DFT results

Ag4Cu4Ru in I4/mmm, no. 139 by PET-OMat-S (machine-learned potential) → bulk modulus B_0 123 GPa